DFT results

- (0 0 1) cubic Nb4SbSe8 surface [F-43m, #216], 15.8 Å film: optB88-vdW theoretical band gap 0.00 eV
- tetragonal AgGaSr2 [P4/mmm, #123], neutral vacancy on the Ga sublattice (V_Ga), 32-atom cell, from the pure elements: SOGGA11 (remark: doubtful: it includes the strain energy of another functional's geometry) formation energy 0.37 eV
- SrPdBi2O6 [R3], Ag substituting for Pd, 1 in 4: DFT (r2SCAN) (remark: doubtful: the cells may differ in a second way, such as a distortion that only some of them made, so their differences needn't come from the stated change) substitution energy 0.67 eV
- rhombohedral AgI6Na2Y [R3, #146], neutral Na self-interstitial (Na_i), 30-atom cell, from the pure elements: DFT (r2SCAN) formation energy -0.21 eV
- tetragonal ordered Ge0.125Si0.875 [I-42m, #121], Al atom occupying a Si lattice site (Al_Si) (site 2 of 3), 1 in 28: DFT (PBEsol) substitution energy 0.92 eV
- monoclinic AlBGa3InP6 [Cm, #8]: HSEsol theoretical band gap 1.35 eV
- (10-10) hexagonal AlPtU surface [P-62m, #189], 5.9 Å film: PBEsol+SOC (remark: doubtful: the cells may be in different spin or electronic states, so their differences needn't come from the stated change) magnetic moment 0.70 μB per atom
- Ga3NPSb [P3m1], (11-20) surface, 7.5 Å film: DFT (LDA) electron affinity 4.60 eV
- (11-20) rhombohedral Ir3Pt surface [R-3m, #166], 4.1 Å film: DFT (PBEsol) density of states within about 0.2 eV of the Fermi level 2.086 states/eV per atom
- (1 0 0) orthorhombic ordered K0.2Na0.8I surface [Immm, #71], 6.9 Å film: DFT (PBEsol) electron affinity 2.37 eV
- Ge3Si2C [P3m1]: PET-OMAD-S (machine-learned potential) bulk modulus 91 GPa
- AuInSn2 [R3m]: DFT (PBEsol) lowest optical phonon at the zone centre (negative if imaginary) 71.93 cm⁻¹